PET-OMat-S (machine-learned potential) predicts that monoclinic AlB$_{5}$P$_{5}$As [Pm, #6] ([010] axis strained uniaxially by +1%) has a lowest zone-centre optic mode frequency (negative when imaginary) of 86.07 cm⁻¹. EAM (force field) predicts that MoPt2Cu [P4/mmm] has a lowest zone-centre optic mode frequency (negative when imaginary) of 71.84 cm⁻¹. BEEF-vdW predicts that orthorhombic ZrRhPdPt [Pmmm, #47] has a lowest zone-centre optic mode frequency (negative when imaginary) of 119.3 cm⁻¹. r2SCAN meta-GGA predicts that rhombohedral Sc$_{4}$In$_{3}$N$_{7}$ [R3m, #160] has a lowest zone-centre optic mode frequency (negative when imaginary) of 67.23 cm⁻¹, an average lattice thermal conductivity at room temperature of 9.870 W m⁻¹ K⁻¹, an in-plane (⊥ c) lattice thermal conductivity at room temperature of 11.19 W m⁻¹ K⁻¹ and a Tr(κ$_{L}$)/3 at room temperature with zero isotopic mass variance of 9.878 W m⁻¹ K⁻¹.